DFT results

We ran hybrid DFT (HSE06) on Pca2_1 Hf₀.₅Zr₀.₅O₂:(Ga,Sc) with 6.25% Ga and 6.25% Sc on the cation sublattice and 3.12% charge-compensating V_O on the O sublattice (stress-free, one quasi-random Hf14Zr14Ga2Sc2O62 cell, single domain, axis 1 the long one and 3 along the polarization as counted from fluorite) (remark: not checked against measurements; the polar phase is strongly distorted; a more distorted form of the stress-free polar phase is lower) and found that its piezoelectric constant e33 is -1.42 C/m², its piezoelectric constant e31 is -1.83 C/m², its piezoelectric constant e32 is -1.53 C/m², its piezoelectric constant e15 is -0.24 C/m² and its piezoelectric constant e24 is 0.50 C/m².

When wz-GaN with a cation-site Y concentration of 33.3% ((0001) film at +1% biaxial strain, one quasi-random Ga32Y16N48 cell, single domain) is calculated with DFT (LDA) (remark: not checked against measurements), the piezoelectric constant e33 is 2.17 C/m², the piezoelectric constant e31 is -0.67 C/m², the piezoelectric constant e15 is -0.31 C/m² and the piezoelectric constant e31,f of a clamped film is -1.91 C/m².

We ran DFT (PBEsol) on polar orthorhombic (Pca21) Hf0.5Zr0.5O2 with La on 6.25% of the cation sites and compensating vacancies on 1.56% of the O sites ((111) film at -3% biaxial strain, one quasi-random Hf15Zr15La2O63 cell, single domain, axis 1 the long one and 3 along the polarization as counted from fluorite) (remark: not checked against measurements) and found that its piezoelectric constant e33 is -2.06 C/m², its piezoelectric constant e31 is -0.55 C/m², its piezoelectric constant e32 is -1.98 C/m², its piezoelectric constant e15 is 0.12 C/m² and its piezoelectric constant e24 is 0.91 C/m².

We ran DFT (LDA) on polar orthorhombic (Pca21) Hf0.5Zr0.5O2 with uncompensated vacancies on 3.12% of the O sites ((111) film at 0% biaxial strain, one quasi-random Hf16Zr16O62 cell, single domain, axis 1 the long one and 3 along the polarization as counted from fluorite) (remark: not checked against measurements) and found that its piezoelectric constant e33 is -1.98 C/m², its piezoelectric constant e31 is -1.11 C/m², its piezoelectric constant e32 is -1.47 C/m², its piezoelectric constant e15 is -0.15 C/m² and its piezoelectric constant e24 is 0.73 C/m².

We ran DFT (r2SCAN) on polar orthorhombic (Pca21) HfO₂ with Sn on 6.25% of the cation sites (stress-free, one quasi-random Hf30Sn2O64 cell, single domain, axis 1 the long one and 3 along the polarization as counted from fluorite) (remark: not checked against measurements) and found that its piezoelectric constant e33 is -1.62 C/m², its piezoelectric constant e31 is -2.50 C/m², its piezoelectric constant e32 is -1.66 C/m², its piezoelectric constant e15 is -0.42 C/m² and its piezoelectric constant e24 is 0.52 C/m².

We ran DFT (PBEsol) on the polar Pca2₁ phase of Hf₀.₅Zr₀.₅O₂ with 12.5 cat.% La and compensating vacancies on 3.12% of O sites ((001) film at 0% biaxial strain, one quasi-random Hf14Zr14La4O62 cell, single domain, axis 1 the long one and 3 along the polarization as counted from fluorite) (remark: not checked against measurements) and found that its piezoelectric constant e33 is -0.57 C/m², its piezoelectric constant e31 is -0.57 C/m², its piezoelectric constant e32 is -1.44 C/m², its piezoelectric constant e15 is 0.07 C/m² and its piezoelectric constant e24 is 0.63 C/m².

When the polar Pca2₁ phase of ZrO₂ with 6.25 cat.% La and compensating vacancies on 1.56% of O sites ((111) film at -3% biaxial strain, one quasi-random Zr30La2O63 cell, single domain, axis 1 the long one and 3 along the polarization as counted from fluorite) is calculated with r2SCAN+rVV10 (remark: not checked against measurements), the piezoelectric constant e33 is -2.80 C/m², the piezoelectric constant e31 is -0.55 C/m², the piezoelectric constant e32 is -2.82 C/m², the piezoelectric constant e15 is 0.10 C/m² and the piezoelectric constant e24 is 0.94 C/m².

We ran r2SCAN+rVV10 on Hf₀.₅Zr₀.₅O₂ in the polar orthorhombic Pca2_1 structure doped with Ge at 3.12% of cation sites and containing uncompensated O vacancies at 1.56% of O sites (stress-free, one quasi-random Zr16Hf15GeO63 cell, single domain, axis 1 the long one and 3 along the polarization as counted from fluorite) (remark: not checked against measurements) and found that its piezoelectric constant e33 is -1.61 C/m², its piezoelectric constant e31 is -1.64 C/m², its piezoelectric constant e32 is -1.73 C/m², its piezoelectric constant e15 is -0.42 C/m² and its piezoelectric constant e24 is 0.67 C/m².

When polar orthorhombic (Pca21) ZrO₂ with Si on 6.25% of the cation sites ((001) film at -1% biaxial strain, one quasi-random Zr30Si2O64 cell, single domain, axis 1 the long one and 3 along the polarization as counted from fluorite) is calculated with DFT (PBEsol) (remark: not checked against measurements), the piezoelectric constant e33 is -1.28 C/m², the piezoelectric constant e31 is -1.33 C/m², the piezoelectric constant e32 is -1.68 C/m², the piezoelectric constant e15 is -0.23 C/m² and the piezoelectric constant e24 is 1.00 C/m².

We ran DFT (PBEsol) on polar orthorhombic (Pca21) HfO₂ with Ce on 12.5% of the cation sites ((111) film at 0% biaxial strain, one quasi-random Hf28Ce4O64 cell, single domain, axis 1 the long one and 3 along the polarization as counted from fluorite) (remark: not checked against measurements) and found that its piezoelectric constant e33 is -1.40 C/m², its piezoelectric constant e31 is -1.39 C/m², its piezoelectric constant e32 is -1.27 C/m², its piezoelectric constant e15 is -0.15 C/m² and its piezoelectric constant e24 is 0.69 C/m².

When the polar Pca2₁ phase of Hf₀.₅Zr₀.₅O₂ with 12.5 cat.% In and compensating vacancies on 3.12% of O sites (stress-free, one quasi-random Hf14Zr14In4O62 cell, single domain, axis 1 the long one and 3 along the polarization as counted from fluorite) is calculated with r2SCAN+rVV10 (remark: not checked against measurements; functionals disagree widely), the piezoelectric constant e33 is -0.45 C/m².

When the polar Pca2₁ phase of HfO₂ with 3.12 cat.% Pb and compensating vacancies on 1.56% of O sites (stress-free, one quasi-random Hf31PbO63 cell, single domain, axis 1 the long one and 3 along the polarization as counted from fluorite) is calculated with hybrid DFT (HSE06) (remark: not checked against measurements), the piezoelectric constant e33 is -1.22 C/m², the piezoelectric constant e31 is -1.88 C/m², the piezoelectric constant e32 is -1.50 C/m², the piezoelectric constant e15 is -0.32 C/m² and the piezoelectric constant e24 is 0.51 C/m².

When wurtzite AlN with B on 8.33% of the cation sites ((0001) film at +2% biaxial strain, one quasi-random Al44B4N48 cell, single domain) is calculated with DFT (PBEsol) (remark: not checked against measurements), the piezoelectric constant e33 is 2.00 C/m², the piezoelectric constant e31 is -0.50 C/m², the piezoelectric constant e15 is -0.13 C/m² and the piezoelectric constant e31,f of a clamped film is -1.21 C/m².

We ran r2SCAN+rVV10 on w-AlN:B with B at 25% of cation sites, located in every other (0001) cation plane (stress-free, Al36B12N48 cell, single domain) (remark: not checked against measurements) and found that its piezoelectric constant e33 is 1.51 C/m², its piezoelectric constant e31 is -0.39 C/m², its piezoelectric constant e15 is -0.19 C/m² and its piezoelectric constant e31,f of a clamped film is -0.81 C/m².

We ran r2SCAN+rVV10 on polar orthorhombic (Pca21) HfO2 ((001) film at +1% biaxial strain, single domain, axis 1 the long one and 3 along the polarization as counted from fluorite) (remark: not checked against measurements) and found that its piezoelectric constant e33 is -1.69 C/m², its piezoelectric constant e31 is -2.08 C/m², its piezoelectric constant e32 is -1.54 C/m², its piezoelectric constant e15 is -0.37 C/m² and its piezoelectric constant e24 is 0.56 C/m².

When orthorhombic Pca2₁ ZrO₂ ((111) film at -1% biaxial strain, single domain, axis 1 the long one and 3 along the polarization as counted from fluorite) is calculated with r2SCAN+rVV10 (remark: not checked against measurements), the piezoelectric constant e33 is -1.87 C/m², the piezoelectric constant e31 is -1.44 C/m², the piezoelectric constant e32 is -1.95 C/m², the piezoelectric constant e15 is -0.21 C/m² and the piezoelectric constant e24 is 0.73 C/m².

When wurtzite AlN with Sr on 4.17% of the cation sites and Sn on 4.17% of the cation sites (stress-free, one quasi-random Al44Sr2Sn2N48 cell, single domain) is calculated with DFT (r2SCAN) (remark: not checked against measurements), the piezoelectric constant e33 is 1.51 C/m², the piezoelectric constant e31 is -0.54 C/m², the piezoelectric constant e15 is -0.35 C/m² and the piezoelectric constant e31,f of a clamped film is -1.00 C/m².

We ran r2SCAN+rVV10 on wurtzite Zn0.67Mg0.33O with uncompensated vacancies on 4.17% of the O sites (stress-free, one quasi-random Zn32Mg16O46 cell, single domain) (remark: not checked against measurements) and found that its piezoelectric constant e33 is 1.43 C/m², its piezoelectric constant e31 is -0.58 C/m², its piezoelectric constant e15 is -0.41 C/m² and its piezoelectric constant e31,f of a clamped film is -1.38 C/m².

We ran DFT (PBEsol) on wurtzite Al₀.₆₇Sc₀.₃₃N alloyed with Zn and Ti at 2.08% and 2.08% of the cation sites, respectively (stress-free, one quasi-random Al30Sc16TiZnN48 cell, single domain) (remark: not checked against measurements) and found that its piezoelectric constant e33 is 2.85 C/m², its piezoelectric constant e31 is -0.76 C/m², its piezoelectric constant e15 is -0.24 C/m² and its piezoelectric constant e31,f of a clamped film is -2.90 C/m².

We ran hybrid DFT (HSE06) on wurtzite Al0.75Sc0.25N with Zn on 2.08% of the cation sites and Hf on 2.08% of the cation sites (stress-free, one quasi-random Al34Sc12HfZnN48 cell, single domain) (remark: not checked against measurements) and found that its piezoelectric constant e33 is 2.25 C/m², its piezoelectric constant e31 is -0.69 C/m², its piezoelectric constant e15 is -0.27 C/m² and its piezoelectric constant e31,f of a clamped film is -1.89 C/m².

We ran DFT (PBEsol) on wurtzite Al₀.₇₅Sc₀.₂₅N alloyed with Mg and Zr at 8.33% and 8.33% of the cation sites, respectively (stress-free, one quasi-random Al28Sc12Zr4Mg4N48 cell, single domain) (remark: not checked against measurements) and found that its piezoelectric constant e33 is 3.02 C/m², its piezoelectric constant e31 is -0.79 C/m², its piezoelectric constant e15 is -0.26 C/m² and its piezoelectric constant e31,f of a clamped film is -3.25 C/m².

When polar orthorhombic (Pca21) HfO₂ with Ce on 6.25% of the cation sites ((111) film at +2% biaxial strain, one quasi-random Hf30Ce2O64 cell, single domain, axis 1 the long one and 3 along the polarization as counted from fluorite) is calculated with DFT (LDA) (remark: not checked against measurements), the piezoelectric constant e33 is -1.39 C/m², the piezoelectric constant e31 is -1.79 C/m², the piezoelectric constant e32 is -1.45 C/m², the piezoelectric constant e15 is -0.25 C/m² and the piezoelectric constant e24 is 0.74 C/m².

We ran DFT (LDA) on the polar Pca2₁ phase of ZrO₂ with 3.12 cat.% Be and compensating vacancies on 1.56% of O sites ((111) film at 0% biaxial strain, one quasi-random Zr31BeO63 cell, single domain, axis 1 the long one and 3 along the polarization as counted from fluorite) (remark: not checked against measurements; functionals disagree widely) and found that its piezoelectric constant e33 is -3.58 C/m².

When wurtzite ZnO alloyed with Li and B at 16.7% and 16.7% of the cation sites, respectively (stress-free, one quasi-random Zn32Li8B8O48 cell, single domain) is calculated with hybrid DFT (HSE06) (remark: not checked against measurements), the piezoelectric constant e33 is 1.05 C/m², the piezoelectric constant e31 is -0.40 C/m², the piezoelectric constant e15 is -0.30 C/m² and the piezoelectric constant e31,f of a clamped film is -0.88 C/m².